Simulation summary

PBEsol gives a (100)-oriented surface of alpha-cristobalite-like CO$_2$ (film thickness 8.2 Å) (remark: doubtful: it includes the strain energy of another functional's geometry) a surface energy of -0.4 J/m2.

MACE-MPA-0 (machine-learned potential) gives the (11-20) surface of Ta2W2CN3 [P3m1] (5.8 Å film) a surface energy of 2.2 J/m2.

optB88-vdW predicts that a (010)-oriented surface of C54 TiGe$_2$ [Fddd, No. 70] (film thickness 8.5 Å) (remark: doubtful: it includes the strain energy of another functional's geometry) has a surface energy of 1.3 J/m2.

LDA gives a (100)-oriented surface of LiC [Immm, No. 71] (film thickness 7.3 Å) (remark: doubtful: it includes the strain energy of another functional's geometry) a surface energy of 0.6 J/m2.